Calculated properties

wurtzite GaN [P63mc], Li on Ga's site next to Sn on Ga's site, charge 0, spin 1/2, about C1 symmetry, nucleus: Ga with 4 N at 1.93 to 1.95 Å, 1.94 Å from the atom with the most spin by HSE → e²qQ/h for ⁶⁹Ga 12.0 MHz, EFG asymmetry parameter η 0.33, site spin magnetisation (Voronoi-cell integration) -0.005 electrons, PAW-sphere s spin population of the atom -0.006 electrons, p-orbital spin population in the atom's PAW sphere -0.011 electrons, atomic d spin population ρd (PAW sphere) 0.009 electrons
GaAs(110):OH,H (OH on each top Ga, H on each top As), recoil ejection of Ga(OH) from the surface, recoil group: whole Ga(OH), direction: outward normal, Ga-As bonds to surface: 3, depth of group's Ga below highest atom: 1.94 Å, cell: 1.35 nm², temperature: 0 K by r²SCAN → mean length of its Ga-As bonds to the surface before the kick 2.45 Å, d(Ga-O) within the group, prior to the kick 1.82 Å, d(O-H) within the group, prior to the kick 0.97 Å, net Bader (AIM) charge on the group in the pre-recoil state 0.45 e, Bader partial charge on the recoil gallium atom before it is kicked 1.09 e, mean partial charge from Bader analysis on the arsenic attached to it before momentum transfer -0.44 e
NiSi(010) (clean surface, Pnma indexing, b = shortest axis), F atom (bonded to Si of the surface; one of 2 alike) of reacted SF4 (split into F2S (on Ni) and 2 × F (on Si)), 0.89 nm⁻² coverage by RPBE ΔSCF on r2SCAN+rVV10 geometries (remark: its lab check passed, but had no case like this; the thin slab distorts; the surface is metastable, as it has a lower form; other products may be lower) → F 1s core-level binding energy relative to EF (calibrated against one experimental peak) 684.95 eV
hydroxylated monoclinic HfO₂(1̄11) surface (2.3 terminal OH/nm², 2.3 bridging OH/nm²), O atom (in C5O5W; bonded to C, and to Hf of the surface; one of 2 alike) of the adsorbed product of the step W(CO)6 → W(CO)5* + CO, 0.76 nm⁻² coverage by r2SCAN ΔSCF on r2SCAN+rVV10 geometries (remark: its lab check passed, but had no case like this; the product may have lower forms) → O 1s BE (vs. E_vac of the adsorbate-free surface, one-point calibration to experiment) 538.31 eV, O 1s core-level shift with respect to the substrate line 3.11 eV, O 1s CLS in the initial-state approximation, relative to the substrate peak 2.69 eV, relaxation contribution to the O 1s chemical shift with respect to the substrate peak 0.42 eV
Zn₂SnO₄ (P₄₁₂₂) with 12.5% Mo substitution for Zn (3.1×10²¹ cm⁻³), dopants: neutral and periodic, site neighbors: 6 O, lattice: undoped r2SCAN, SOC: off by TASK on r2SCAN geometries (remark: not checked against measurements; one dopant per cell can't show mixed charge states) → ratio of free-electron concentration to dopant concentration 1
amorphous SiO₂ (OH/Si = 1/6, modeled as Si₃₆O₇₅H₆), reaction Si-OH + CH3OH → Si-OCH3 + H2O of one molecule with one Si-OH bond, r(Si–O) = 1.61 Å, θ(Si–O–H) = 120°, one bond selected for low ETS, attacked Si CN = 4 (O), leaving O CN = 1 (H) + 1 (Si) by r2SCAN on r2SCAN+rVV10 geometries (remark: the same calculation in r2SCAN+rVV10 missed its lab check on reaction energies; the glass is a bond-switching model) → E(reacted glass) + E(gas-phase by-product) − E(pristine glass) − E(gas-phase reactant) 0.11 eV
MoC [P6̄m2], vacancy-assisted Fe migration, at a C lattice site with a paired C vacancy, rich limits bounded by the pure elements or by spontaneously forming vacancies, no competing compounds included by optB86b-vdW on r2SCAN geometries (remark: the same calculation in r2SCAN missed its lab check; a lower path may be missing; diffusion in real samples may be far faster) → activation energy of diffusion with equilibrium vacancies, Mo-rich 3.89 eV, activation energy of diffusion with equilibrium vacancies, C-rich 4.34 eV
molybdenite (MoS₂) [P6₃/mmc], Se–O complex (Se_S–O_S), 2H polytype, at the measured lattice, charge 0, C1 symmetry, local vibrational mode: the highest of 4 by RPBE → harmonic vibrational frequency 533 cm⁻¹
surface step CpAlCl2(a) → CpAlCl(a) + Cl(a) on a RuAl(110) slab terminated by both Al and Ru by RPBE//rev-vdW-DF2 (remark: this method puts whole depositions too far uphill; an adsorbate's ring lies on the surface, and has nearly left its metal) → surface reaction energy ΔE, each adsorbate in its own cell 0.25 eV
the reaction Al(acac)(CH3)2* → Al(CH3)2* + acac* on Cu(111), acac: acetylacetonate by RPBE//rev-vdW-DF2 (remark: DFT didn't follow the whole path) → apparent activation energy relative to the gas-phase reactant 2.44 eV
self-trapped holes (a peroxide at charge +2) in amorphous Ga-Zn oxide (Ga:Zn = 1:5), on atoms within a few Å of an O site at the top of the valence band, originally bonded to Ga at 1.89 Å, Zn at 2.02 Å, Zn at 2.08 Å, Zn at 2.16 Å by r²SCAN (remark: a learned potential made the glass; not checked against measurements, and a related check on crystals missed; a single hole may be bound too weakly; one site in one model; includes a lasting rearrangement of the glass; a lower form of another sort isn't counted; the holes would rather be in the valence band) → transition level ε(+/0) measured down from the CBM 1.98 eV, transition level ε(+/0) measured from the VBM -0.60 eV
AlH(CH₃)I* → AlHI* + CH₃* on the Al/Cu-terminated η2-CuAl(001) surface, indexed with b < c < a by RPBE//rev-vdW-DF2 → activation energy (Ea) relative to the adsorbed reactant state 0.75 eV, apparent activation energy relative to the gas-phase reactant -0.69 eV
reaction Ni(iPr-dad)2* → Ni(iPr-dad)* + iPr-dad* on Al-terminated Ni2Al3(10-11), iPr-dad: 1,4-diisopropyl-1,4-diazabutadiene by r2SCAN+rVV10//rev-vdW-DF2 (remark: this method puts whole depositions too far uphill; the surface itself rearranges) → surface reaction energy ΔE, each adsorbate in its own cell -4.18 eV
SiO₂ on (112̄0)-oriented SiC (4H polytype), Si atom (bonded to 3 O at 1.62 to 1.63 Å and 1 Si at 2.35 Å; 1.3 Å from the defect's centre; 5.1 Å into the amorphous SiO2 from the interface) at an O vacancy (charge 0; 4.4 Å into the amorphous SiO2 from the interface) in a stack by HSE (remark: one small model of the interface) → silicon partial atomic charge (IAO scheme, ground state) 1.38 e
SiO₂/Si(001) interface, Si dangling bond (backed by three Si, a centre of the Pb family) near the interface, 0.9 Å into the Si from interface 1, total charge 0, reaction: Si-H + HF → Si-F + H2 by RPBE (remark: one path at one site in one model; not checked against measurements) → forward activation energy 1.24 eV, activation energy of the reverse reaction 2.12 eV, total-energy change from initial to final state -0.88 eV
sublimation Mg2(thd)2(dmamp)2(s) → Mg2(thd)2(dmamp)2(g), crystalline molecular solid, P1̄ symmetry, primitive-cell Z = 1 by PBE0-D4//rev-vdW-DF2 (remark: the same calculation in rev-vdW-DF2 missed its lab check on differences between like compounds) → enthalpy change on sublimation at 298 K 137.0 kJ/mol
hydrogenated amorphous silicon (a-Si:H) containing 10% hydrogen (H₁₂Si₁₀₈ supercell), reaction Si-Si + HBr → Si-Br + H-Si of one molecule with one Si-Si bond, lowest identified by screening such bonds by r2SCAN+rVV10 (remark: this method missed its lab check on reaction energies; a learned potential made the glass; some cells of the glass have a lower form) → energy change on reaction, starting from the free gas and the gas-free glass (negative when favoured) -1.60 eV
clean Mo(110) surface, band of the symmetric Mo-N stretch of N bonded to two C and two Mo (mixed with the motion of the slab's own bonds; one mode per cell) at the reacting site after the step SiMe3(NMe2) → SiMe3* + NMe2*, slab model with a cell area of 1.1 nm² by r2SCAN+rVV10 (remark: the product may have lower forms) → mean internuclear distance r of the bonds taking part in the stretch 2.214 Å, longitudinal Cartesian force constant between the bonded atoms 5.2 eV/Å², participation of the named motion in the band 42 %
gas-phase dissociation TiH(vinyl)3⁺ (rearranged) → Ti(vinyl)3⁺ + H by ωB97M-V//ωB97X-D3(BJ) (remark: not checked against measurements) → dissociation energy D_0 3.02 eV
gaseous Se(OH)(OiPr), name: hydroxo(isopropoxo)selenium by binary-encounter-Bethe (BEB) theory on Hartree-Fock orbitals with an ωB97M-V threshold (remark: this method missed its lab check) → peak total electron-impact ionisation cross-section 14.6 Å²
gas-phase dissociation SeMe(NiPr2) → Se(NiPr2) + CH3 by B2GP-PLYP-D3(BJ)//ωB97X-D3(BJ) (remark: not checked against measurements) → ΔE_diss(0 K) 2.01 eV
otherwise H-passivated (110) surface of Si, band of the Si-H stretch of SiH bonded to three Si (the higher in wavenumber of 2 such; one mode per cell) at the reacting site after the step H2O(g) → OH* + H* (at two bonded surface atoms (bare Si and bare Si)), slab model with a cell area of 1.3 nm² by r2SCAN+rVV10 (remark: the product may have lower forms) → harmonic frequency 2143 cm⁻¹, anharmonicity-corrected wavenumber (Morse model) 2063 cm⁻¹, harmonic frequency with H replaced by D 1541 cm⁻¹
amorphous In-Ga-O with In:Ga = 2:1, O atom (bonded to 3 In and 1 Ga; to 2 In and 1 Ga without the defect; 2.74 Å from the defect) at an O vacancy with one H 2.6 Å away (charge -1; as H on metal; the missing O was bonded to 2 In and 1 Ga; the metals nearest to the vacant site are In at 1.4 Å, In at 1.9 Å, Ga at 2.2 Å, In at 3.4 Å and In at 3.4 Å) by LAK on r2SCAN geometries (remark: such values missed their lab check; a learned potential made the glass; metals trap two of the electrons, and in HSE06 such forms are almost never as stable as charge +1; the sign means little, as η is near 1) → ¹⁷O QCC (C_Q) 2.47 MHz
(001)-oriented polar orthorhombic Hf₀.₅Zr₀.₅O₂ (space group Pca2_1) between short-circuited (110)-oriented molybdenum electrodes, 8 cation planes thick, ordered alloy, bcc Mo strained to fit the film, abrupt single-domain model, polarization counted from cubic fluorite, with 1/6 O added for each outermost cation at its top interface, at the top electrode by r2SCAN+rVV10 (remark: this method missed its lab check; includes any change in the interface's bonding) → change in electron Schottky barrier height on polarization reversal (P away from minus toward the electrode) -0.22 eV, effective electrode screening length (λ_eff) -0.018 Å